Formula, Symmetry, Method, Remark, Result
HfSeTe, P6₃mc, r2SCAN+rVV10, -, formation energy from the elements -1.09 eV atom⁻¹
ScPb₂BiO₆, Fm3̄m, HSEsol, -, theoretical VBM–CBM gap 3.50 eV
GaAl2Sb3, Imm2, PBEsol, -, theoretical VBM–CBM gap 0.73 eV
Sr₂HfSnO₆, P4/mmm, PBE, doubtful, m_h* (harmonic average over directions) 1.354 m0